Computed values

[r2SCAN] monoclinic MgZn₂SeTeS [Cm]: Θ_D (elastic) = 264.9 K